Simulation summary

wurtzite ZnO in P6_3mc, hexagonal, Ag substitutional on Zn next to a N substitutional on O, charge +2, spin 1, about Cs symmetry, nucleus: Zn with 3 O at 1.91 to 1.93 Å and 1 N at 2.05 Å, 2.05 Å from the atom with the most spin / DD-PBE0 on HSE06 geometries / ⁶⁷Zn electric quadrupole coupling e²qQ/h: 35.3 MHz / integrated spin magnetization in the atom's Voronoi volume: 0.049 electrons